compound; space group; system; method; remark; result
the gas-phase dissociative electron attachment e⁻ + As(iPr)Cl2 → As(iPr)Cl⁻ + Cl; -; -; B2GP-PLYP-D3(BJ)//ωB97X-D3(BJ); not checked against measurements; thermochemical threshold energy at 0 K 2.01 eV
hafnium dioxide; Pca21; O-site H, site 4a, local environment Hf: 4, O: 3, mean bond length at the site 2.33 Å; DD-RSH-CAM; "the carriers may be the host's own; a further charge may be stable; this method missed its lab check"; "highest stable charge 1 e; lowest stable charge -1 e"
F on O's site in amorphous In-Ga oxide (In:Ga = 1:2); -; at an O site originally bonded to Ga at 1.94 Å, Ga at 1.97 Å, In at 2.19 Å; DFT (r2SCAN); "a learned potential made the glass; not checked against measurements; one site in one model"; "reaction energy of filling the O vacancy (negative if favourable) (from ½F2, charge 0 when empty and +1 when filled, Fermi level at the conduction band minimum) -5.47 eV; reaction energy of filling the O vacancy (negative if favourable) (from ½F2, charge +2 when empty and +1 when filled, Fermi level at the conduction band minimum) -4.26 eV"
AlCu; C2/m; (1 0 0) facet, outer planes as cut: Cu/AlCu/Cu/Al at depths of 0.0/1.1/2.2/2.3 Å, axes: 12.1 × 4.1 × 6.9 Å; r2SCAN+rVV10//rev-vdW-DF2; not checked against measurements; work function 4.44 eV
the reaction NO* → N* + O* on Ru/Si-terminated CsCl-type RuSi(110); -; -; optB88-vdW//rev-vdW-DF2; not checked against measurements; reaction energy (each species adsorbed separately) -1.77 eV
amorphous Al2O3 with 7.2×10¹⁴ OH/cm²; -; "reaction Mo(C6H6)2 → Mo(C6H6)* + C6H6 at a full inhibitor layer of aniline (bound by aniline + OH* → C6H6N* + H2O; 4.5 per nm²), in-plane cell area 1.11 nm², pressure of the gas 10 Pa"; transition-state theory on optB88-vdW//r2SCAN+rVV10; "not checked against measurements; a structure isn't fully relaxed; a surface atom is drawn up, over an unknown barrier; from a constrained structure, not a true saddle; one patch of a glass that a learned potential made; the slab has a lower form; with estimated vibrations"; log10 of the rate constant of the reaction from the adsorbed state in s⁻¹ (250 °C) -78.3
trigonal yttrium oxide fluoride; -; Cu interstitial defect; DD-RSH-CAM; "a lower state may be missing; a further charge may be stable; this method missed its lab check"; lowest stable charge -1 e
the gas-phase reaction Si(nPr)F3 → SiHF3 + propene; -; -; ωB97M(2)//PBE0-D3(BJ); not checked against measurements; activation enthalpy at 298 K (one step) 334.7 kJ/mol
native cobalt oxide, modelled as wurtzite CoO(0001) with 5.7 bridging OH/nm²; -; "HfCl4 adsorbed on a full inhibitor layer of acetylacetone (enol) (bound by Hacac + OH* → C5H7O2* + H2O; 2.8 per nm²), in-plane cell area 1.40 nm², pressure of the gas 10 Pa"; transition-state theory on rev-vdW-DF2//r2SCAN+rVV10; "not checked against measurements; this method nearly closes the oxide's gap; with estimated vibrations"; log10 of the equilibrium fractional coverage by the intact molecule, ignoring reactions (250 °C) 0.0
HCl* → Cl* + H* dissociation on Si-terminated RhSi(011) (MnP type, axes b < a < c); -; -; harmonic transition-state theory on r2SCAN+rVV10//rev-vdW-DF2; the same calculation in rev-vdW-DF2 missed its lab check on barriers; "log10 of the forward rate constant in s⁻¹ (200 °C) 11.2; log10 of the forward rate constant in s⁻¹ (300 °C) 11.4; log10 of the forward rate constant in s⁻¹ (400 °C) 11.5; log10 of the backward rate constant in s⁻¹ (300 °C, per site at unit coverages) -0.1; log10 of the reaction probability per collision from the gas (300 °C) -0.1"
CH3OH* dissociation to CH2OH* and H* on the Ru(0001) surface with 1.9 preadsorbed EtCp ligands per nm²; -; simulation cell of 1.59 nm² in the surface plane; rev-vdW-DF2; "this method missed its lab check on clean surfaces' barriers; it binds differently on the clean surface; the clean surface's cell may differ in width"; energy of the transition state less that on the clean surface, both relative to the gas 0.28 eV
alpha-quartz silicon(IV) oxide; P3221; Pd_i diffusion, path: the lowest for long-range travel along one line, charge +1; DFT-PBEsol; not checked against measurements; migration barrier 0.34 eV
InN; P63mc; Te on N's site at the I2 stacking fault on (0001), charge +1; HSE06 on r2SCAN geometries; not checked against measurements; segregation energy (on the site nearest the fault plane, negative if bound, from the side of the polar fault on which the guest's energy is lower) -0.109 eV
gas-phase dissociative electron attachment e⁻ + MoO2Me → MoO2 + CH3⁻; -; -; PBE0-D3(BJ)//ωB97X-D3(BJ); not checked against measurements; thermochemical threshold energy at 0 K 3.04 eV
formation of HfFCl(OH)2 and Hf(OH)4 from HCl and Hf(OH)3(OHfF(OH)2) in an aqueous medium; -; in pure water, 1 M undissociated molecules, continuum solvation only; LC-ωPBE-D3(BJ)/SMD//B3LYP-D4; checked against only a few measurements; Gibbs energy of reaction at 25 °C -28.6 kJ/mol
vacancy-compensated Sc-doped Pca2₁ Hf0.5Zr0.5O2, Sc on 6.25% of cation sites and vacancies on 1.56% of O sites; -; (001) film biaxially strained by +1%, one Hf15Zr15Sc2O63 SQS, P reversal in 32 f.u., lowest path found, path unconstrained; DFT (r2SCAN); "not checked against measurements; the path passes a structure below both polar states"; switching barrier 16.7 meV per formula unit
SiH2Cl2 on Si(111) whose top Si atoms each carry one CH3; -; molecularly adsorbed at 0.87 per nm²; rev-vdW-DF2//r2SCAN+rVV10; not checked against measurements; adsorption energy (negative if bound) -0.25 eV
C3H5NO2S dianion in water; -; "singlet; ligand, in any protonation state: L-cysteinate"; ωB97M-V/SMD//B3LYP-D4 with no outer waters; -; "intrinsic atomic orbital charge on the most negative donor atom -0.82 e; intrinsic atomic orbital charge on the most positive H 0.281 e"
gas-phase negative ion formation via e⁻ + CHF2OCH3 → CHF2OCH2⁻ + H; -; parent molecule: difluoromethyl methyl ether; B2GP-PLYP-D3(BJ)//ωB97X-D3(BJ); not checked against measurements; thermochemical threshold energy at 0 K 3.46 eV
the bcc Mo(110) / 2.6 O atoms per nm² / fcc Cu(111) junction; -; listed from the bottom up, matched at 11:14 surface cells, strained by up to 1.7%, each crystal's close-packed rows turned from the last one's by 4°; r2SCAN + Landauer transport; "this method missed its lab check on sharp joins of pure metals; an idealized interface"; "specific resistance 1.19 fΩ m²; mean electron reflection probability (incident from the lower Mo) 58.2 %; mean electron reflection probability (incident from the upper Cu) 56.8 %; Landauer conductance per area 0.4818 ×10¹⁵ S/m²"
short-circuited Rh(111)/Pca2_1-Hf0.5Zr0.5O2(001)/Rh(111) heterostructure; -; 8 cation planes thick, ordered alloy, fcc Rh strained to fit the film, abrupt single-domain model, polarization counted from cubic fluorite, at the interface that the polarization points toward; r2SCAN+rVV10; "not checked against measurements; the electrode is strained by up to 5.4%"; "areal density of contacts from the film's Hf to the electrode's Rh 15.1 per nm²; shortest length of contacts from the film's Hf to the electrode's Rh 2.71 Å; mean length of contacts from the film's Hf to the electrode's Rh 3.09 Å"
clean Mo(110); -; etch step NF3(g) → F (on 3 Mo) + NF2 (on 1 Mo) (NF3 breaking its N-F bond), lateral cell area of 1.12 nm²; RPBE//r2SCAN+rVV10; not checked against measurements; "adsorption energy before reaction (negative if bound) 0.19 eV; reaction energy (from the separated reactants to the product) -3.35 eV"
gas-phase silyl group transfer between SiH3N(CH3)2 and Si2H6 producing CH3N(CH3)SiH2SiH3 and SiH4; -; -; PBE0-D3(BJ)//ωB97X-D3(BJ); not checked against measurements; activation enthalpy at 298 K (from separated reactants, singlet path) 196.3 kJ/mol
vacancy on an O site in a stack of amorphous HfO2 with TaN(001) electrodes on both sides; -; d = 2.1 Å from the electrode's outermost plane, interface 1, 3 Hf + 1 Ta coordination, 8.0×10¹³ cm^-2; LAK; "one site in one model; only its sign was checked against measurements"; shift of the electron barrier (positive if the effective work function rises) 0.07 eV
IGZO; R3m; Zn-site Pt, ordered structure, charge state +2, 2 unpaired electrons, phonon-carrier scattering neglected, defect concentration 1×10²⁰ cm⁻³, directionally averaged; r2SCAN + T-matrix and Boltzmann transport; "this method missed its lab check on dopants that give free carriers; the defect's scattering is probably a little low; leaves out scattering by the defect's spin or reorientation; the real, disordered material conducts heat much less well"; "lattice thermal conductivity at 300 K (free paths limited by boundaries to 20 nm) 4.70 W/(m K); lattice thermal conductivity at 300 K (free paths limited by boundaries to 100 nm) 7.31 W/(m K); lattice thermal conductivity at 300 K (free paths limited by boundaries to 1000 nm) 10.5 W/(m K)"
carborundum; F-43m; He interstitial at the (111) coherent twin boundary, rotational twin, charge state 0; HSE06 on r2SCAN geometries; not checked against measurements; segregation energy (on the lowest site in the fault, negative if bound) -0.557 eV
the reaction CH3C(N)CHO* → CH3C(N)CO* + H* on Cu(111); -; -; RPBE//rev-vdW-DF2; not checked against measurements; reaction energy (each species adsorbed separately) 0.71 eV
a-SiCN:H with 39 at.% H (modeled as Si36N22C28H54); -; reaction Si-N + CH3OH → Si-OCH3 + H-N of one molecule with one Si-N bond, one representative 1.77 Å bond, attacked Si coordinated by 1 N and 3 C, leaving N by 3 Si at 113° and 119° to that bond; transition-state theory on r2SCAN+rVV10; "not checked against measurements; the glass is a bond-switching model; no tunnelling or back reaction"; log10 of the prefactor in s⁻¹ (including the zero-point term, 900 °C) 13.2
gas-phase electron-impact dissociative ionization AsClBr + e⁻ → Cl⁺ + AsBr + 2e⁻; -; -; r2SCAN-D4//ωB97X-D3(BJ); not checked against measurements; thermochemical threshold energy at 0 K 16.24 eV
the gas-phase dissociative electron attachment e⁻ + AlHMe2 → AlMe2⁻ + H; -; -; PBE0-D3(BJ)//ωB97X-D3(BJ); not checked against measurements; thermochemical threshold energy at 0 K 2.63 eV
gallium monoarsenide; F-43m; Si substituting for As at the As core of a 90° Shockley partial, Burgers vector 1/6⟨112⟩, line along ⟨110⟩, glide plane (111), core structure: glide set, with the double-period reconstruction, one defect per 16.0 Å of line; DFT (r2SCAN); -; "distance from Si to its nearest atom (in the bulk, charge -1) 2.37 Å; Löwdin charge of Si (in the bulk, charge -1) -0.07 e"
SiI3 transfer from adsorbed cyclo[CH(SiI3)CHCHCHCH] to the Si-terminated IrSi(011) surface (indexed with b < a < c) to leave adsorbed Cp; -; -; harmonic transition-state theory on optB88-vdW//rev-vdW-DF2; the same calculation in rev-vdW-DF2 missed its lab check on barriers; "log10 of the forward rate constant in s⁻¹ (200 °C) 5.3; log10 of the forward rate constant in s⁻¹ (300 °C) 7.0; log10 of the forward rate constant in s⁻¹ (400 °C) 8.1; log10 of the backward rate constant in s⁻¹ (300 °C, per site at unit coverages) -2.9; log10 of the reaction probability per collision from the gas (300 °C) 0.0"